First-principles data

Crystal	Symmetry	System	Theory	Result
HfTa$_{3}$Cr$_{4}$	P4/mmm	-	PET-OMat-S (machine-learned potential)	atomic volume 15 Å³/atom
Hf2CN4	P-3m1	+2% biaxial strain in the (0001) plane	DFT (PBEsol)	electron band mass 1.06 m_0